Computed values

Formula & Symmetry & Case & Method & Remark & net spin moment [μB/atom] \\
\hline
VPd5Cu4 & P4/mmm & - & r2SCAN meta-GGA & - & 0.19 \\
TaMnFeSn & F-43m & (110)-oriented surface, 8.6 Å film & GGA-PBEsol & - & 0.49 \\
Fe4Ir & I4/m & (110)-oriented surface, 9.1 Å film & GGA-PBEsol & - & 2.22 \\
NaLiCuF6 & P312 & (11-20)-oriented surface, 7.5 Å film & HSE06 hybrid DFT & - & 0.19 \\
Mg2Sc2MnS6 & C2/m & - & HSE06 hybrid DFT & - & 0.45 \\
VNbO4 & C2/m & (001) surface, 12.5 Å film & GGA-PBEsol & - & 0.33 \\
Ba3IrO6 & C2/m & (010)-oriented surface, 6.0 Å film & GGA-PBEsol & not the ground state & 0.30 \\
CoPtF6 & R-3 & - & r²SCAN+rVV10 & - & 0.38 \\
Ti4CoAg & P4/mmm & (101)-oriented surface, 11.3 Å film & GGA-PBEsol & - & 0.00 \\
FeIrCo4 & Pmmm & (110)-oriented surface, 6.2 Å film & GGA-PBEsol & not the ground state & 1.53 \\
TiCo3Al2 & P4/mmm & (110)-oriented surface, 4.1 Å film & GGA-PBEsol & - & 0.06 \\
Sc5Cu4Al & - & (101) film, about 13 Å thick ({510} on the underlying cubic axes), with Au for the outermost Cu & r2SCAN meta-GGA & - & 0.06 \\
EuIn4 & C2/m & (110) surface, 8.8 Å film & r2SCAN meta-GGA & - & 1.47 \\
USb & Pm-3m & - & DFT-LDA & - & 1.26 \\
CoNiSi & Pnma & (110)-oriented surface, 4.4 Å film & PBEsol+SOC & - & 0.30 \\
SrCoGe2 & R-3m & - & GGA-PBEsol & - & 0.09 \\
Ru2Co & P-3m1 & (0001)-oriented surface, 18.9 Å film & HISS & - & 1.39 \\
NbV2S6 & Cm & - & r²SCAN+D3(BJ) & - & 0.32 \\
Fe2Co2PtNi & P-3m1 & (10-10)-oriented surface, 3.5 Å film & PBEsol+SOC & - & 1.74 \\
Cu2NiO3 & Pmmn & - & r2SCAN meta-GGA & not the ground state & 0.41 \\
CrAl2 & - & (001) slab, about 12 Å thick, with In for the outermost Al & HSEsol & - & 1.11 \\
CaVAs2O8 & C2/m & (100)-oriented surface, 4.0 Å film & HSE06 hybrid DFT & - & 0.08 \\
CoCu2Al & - & (11-20) slab, about 8 Å thick, with In for the outermost Al & HSE06 hybrid DFT & - & 0.46 \\
melilite-type Be2Pr2GeO7 & - & - & TM & not the ground state & 0.33 \\